[LDA] LaAgAuSi2 [F222] (remark: doubtful: it includes the strain energy of another functional's geometry): energy of mixing from LaAg2Si2 and LaAu2Si2 in the I4/mmm structure = -14.41 meV/atom